Computed values

Mg-Hf-Pt compound Mg$_2$Hf$_2$Pt$_3$ (R3m), point defect $\mathrm{Cd_{Mg}}$ (13-fold site), on 1 of 8 sublattice sites by HSE06 -> average DOS within approximately ±0.4 eV of the Fermi level 0.214 states/eV per atom
hexagonal Au1 N2 Ti3 (P63/mmc) by HSE06 -> average DOS within approximately ±0.4 eV of the Fermi level 0.417 states/eV per atom
La$_2$Y$_2$BiSb (lanthanum yttrium bismuth antimonide) (Imma) by optB88-vdW -> average DOS within approximately ±0.4 eV of the Fermi level 1.047 states/eV per atom
Zr-Ag-Zn compound ZrAgZn$_2$ (Fm-3m), point defect $\mathrm{Mg_{Zn}}$, on 1 of 16 sublattice sites by r²SCAN+SOC -> average DOS within approximately ±0.4 eV of the Fermi level 0.398 states/eV per atom
Ti$_3$Nb$_2$Ge$_3$ (titanium niobium germanide) (P6$_3$/mcm), vanadium-on-Ti substitution, on 1 of 12 sublattice sites by PBEsol -> average DOS within approximately ±0.4 eV of the Fermi level 0.749 states/eV per atom, spin polarization P close to the Fermi level 1.65 %, maximum local spin moment 0.507 μ_B
Ca8Sb5P (I-4) by PBEsol -> average DOS within approximately ±0.4 eV of the Fermi level 0.552 states/eV per atom
Sc$_5$Se$_4$ (scandium selenide) (I4/m) by r2SCAN -> average DOS within approximately ±0.4 eV of the Fermi level 0.807 states/eV per atom
WCo$_4$NiSi$_9$ (tungsten cobalt nickel silicide) (R3m), point defect $\mathrm{V_{Co}}$[0] (site 1 of 4), supercell of 45 atoms by r2SCAN -> average DOS within approximately ±0.4 eV of the Fermi level 0.312 states/eV per atom
Ba$_5$Ga$_2$Sb (barium gallium antimonide) (Fmmm), point defect $\mathrm{V_{Ga}}$[0] (site 2 of 2), supercell of 32 atoms by r²SCAN+SOC -> average DOS within approximately ±0.4 eV of the Fermi level 0.832 states/eV per atom
La-Nb-Al compound LaNb$_2$Al$_4$ (I4/mmm) by HISS -> average DOS within approximately ±0.4 eV of the Fermi level 0.546 states/eV per atom
Zr-Co-Ni-Sn compound ZrCoNiSn (F-43m) by r²SCAN+rVV10 (remark: doubtful: a missing or small moment may come from starting with too little spin, or none) -> average DOS within approximately ±0.4 eV of the Fermi level 0.891 states/eV per atom
Y-Zn-Al compound Y$_3$Zn$_2$Al$_3$ (Cmcm) by vdW-DF-cx -> average DOS within approximately ±0.4 eV of the Fermi level 0.701 states/eV per atom
Zr$_2$Si (zirconium silicide) (I4/mcm), point defect $\mathrm{Co_{Zr}}$, on 1 of 16 sublattice sites by PBEsol -> average DOS within approximately ±0.4 eV of the Fermi level 0.672 states/eV per atom, spin polarization P close to the Fermi level 0.14 %, net spin magnetization integrated over the cell 0.872 μ_B, maximum local spin moment 0.738 μ_B
NbTi$_3$O$_8$ (niobium titanium oxide) (Pmm2), point defect $\mathrm{Ti_{i}}$[0], supercell of 24 atoms by HSE06 -> average DOS within approximately ±0.4 eV of the Fermi level 0.340 states/eV per atom
Y-Ru-Ni compound Y$_2$RuNi (Fm-3m), point defect $\mathrm{V_{Ni}}$[0], supercell of 32 atoms by r2SCAN -> average DOS within approximately ±0.4 eV of the Fermi level 0.535 states/eV per atom
Sr-Pd-In compound SrPd$_2$In (P6$_3$/mmc), point defect $\mathrm{Ar_{i}}$[0], supercell of 32 atoms by r²SCAN+SOC -> average DOS within approximately ±0.4 eV of the Fermi level 0.427 states/eV per atom
Ti$_3$Pt$_2$Si$_3$ (titanium platinum silicide) (Cmcm) by r²SCAN-L -> average DOS within approximately ±0.4 eV of the Fermi level 0.597 states/eV per atom
Hf$_2$TiVO$_8$ (hafnium titanium vanadium oxide) (Pmmm) by LDA -> average DOS within approximately ±0.4 eV of the Fermi level 0.245 states/eV per atom, spin polarization P close to the Fermi level 94.87 %, maximum local spin moment 0.978 μ_B
Sc-Pd-Ag compound Sc$_2$PdAg (Fm-3m), point defect $\mathrm{V_{Pd}}$[0], supercell of 32 atoms by MS-B86bl -> average DOS within approximately ±0.4 eV of the Fermi level 0.746 states/eV per atom
delta′-Ti$_2$N, point defect $\mathrm{In_{Ti}}$, on 1 of 20 sublattice sites by HSE06 -> average DOS within approximately ±0.4 eV of the Fermi level 0.349 states/eV per atom
Ca-Mg compound Ca$_4$Mg$_3$ (R-3), point defect $\mathrm{Ca_{i}}$[0], supercell of 28 atoms by SCAN+rVV10 -> average DOS within approximately ±0.4 eV of the Fermi level 0.827 states/eV per atom
Ti-Nb-Mn compound Ti$_3$NbMn$_4$ (Pmmm), point defect $\mathrm{Cd_{Mn}}$ (next to 4 Nb and 4 Ti), 6.25% Cd-doped by r2SCAN (remark: doubtful: the average over energy may be far from the value at the Fermi level itself, and can even change the other way) -> average DOS within approximately ±0.4 eV of the Fermi level 0.719 states/eV per atom
WPt5 (R32), neutral W vacancy, 24-atom cell by PBEsol -> average DOS within approximately ±0.4 eV of the Fermi level 0.908 states/eV per atom
Sc-Au-Zn-Ga compound Sc$_4$AuZnGa$_2$ (R-3m), point defect $\mathrm{Cu_{Zn}}$, on 1 of 4 sublattice sites by HSE06 (remark: doubtful) -> average DOS within approximately ±0.4 eV of the Fermi level 0.436 states/eV per atom
Fe-Co-Pt-Ni compound FeCoPtNi$_5$ (P4/mmm), point defect $\mathrm{V_{Fe}}$[0], supercell of 32 atoms by r2SCAN -> average DOS within approximately ±0.4 eV of the Fermi level 0.910 states/eV per atom, spin polarization P close to the Fermi level -68.14 %, net spin magnetization integrated over the cell 32.78 μ_B, maximum local spin moment 3.080 μ_B
Pt2CuIn (I4/mmm), neutral Cu-on-Pt antisite, 32-atom cell by OFR2 -> average DOS within approximately ±0.4 eV of the Fermi level 0.284 states/eV per atom
Ta-V-Ni compound Ta$_2$V$_3$Ni (R-3m), point defect $\mathrm{Ta_{Ni}}$[0], supercell of 24 atoms by PBEsol -> average DOS within approximately ±0.4 eV of the Fermi level 0.974 states/eV per atom
orthorhombic PtSi (Pnma), Bi substituting for Pt, 1 in 16 by r2SCAN -> average DOS within approximately ±0.4 eV of the Fermi level 0.303 states/eV per atom
NiTeO (P4/nmm), point defect $\mathrm{N_{O}}$, 12.5% N-doped by PBEsol -> average DOS within approximately ±0.4 eV of the Fermi level 0.695 states/eV per atom
Ca$_2$Cu$_4$GeAs$_3$ (P-4m2) by BEEF-vdW -> average DOS within approximately ±0.4 eV of the Fermi level 0.291 states/eV per atom
Co$_3$Ga$_2$Ge$_2$ (cobalt gallium germanide) (C2/m) by HSE06 -> average DOS within approximately ±0.4 eV of the Fermi level 0.305 states/eV per atom
Y-Pt-Ni-Ga compound Y$_2$Pt$_4$NiGa$_3$ (C222), point defect $\mathrm{Si_{Ga}}$ (8-fold site), on 1 of 9 sublattice sites by r²SCAN+SOC -> average DOS within approximately ±0.4 eV of the Fermi level 0.532 states/eV per atom